Computed values

orthorhombic WCs3AsSe3 (Pnma), neutral vacancy on the Se sublattice (V_Se) by r²SCAN => change in total cell magnetization due to one vacancy 0.00 μ_B